Simulation summary

Within sX-LDA, the (010) surface of YAlN2 (Pna21) (3.5 Å film) is found to have an E_vac − E_CBM of 2.06 eV.
HfZrSe3Te (C2/m) was studied in HSE06+D3, where its average volume per atom equals 27.4 Å3/atom.
The (11-20) surface plane of Mg4IrPdIn2 intermetallic (P-6m2, #187) (4.6-Å-thick slab) was studied in hybrid DFT (HSE06), where its electronic DOS in a window of about ±0.2 eV centered on the Fermi energy equals 0.387 states/eV per atom.
Within hybrid DFT (HSE06), vanadium incorporated on the Zn sublattice in spinel zinc gallate (1-in-4 replacement) (remark: doubtful: the moment doesn't fit the electron count, so bands are partly filled on this k-mesh) is found to have a theoretical largest gap near EF of 2.482 eV, a theoretical energy gap between occupied and unoccupied states of 0.000 eV, a net μ_spin per cell of 2.75 μ_B and a highest spin moment of any atom of 2.447 μ_B.
Ba3TaNbCrO9 (P3m1, #156) was studied in r²SCAN+rVV10 (remark: doubtful: the cell and its end members may not have kept one structure), where its alloy formation enthalpy from the P-3m1 parent compounds Ba3Ta2CrO9 and Ba3Nb2CrO9 equals -4.115 meV/atom.
The (100) surface plane of GaMoO4F (P4/nmm, #129) (16.9-Å-thick slab) was studied in SCAN+rVV10, where its E_vac − E_CBM equals 5.01 eV.
The (0001) surface plane of PtAg intermetallic (R-3m, #166) (9.4-Å-thick slab) was studied in hybrid DFT (HSE06) (remark: doubtful), where its vacuum work function equals 4.51 eV.
FeTaNbS6 (P1) was studied in r²SCAN+D3(BJ), where its bulk modulus B equals 52 GPa.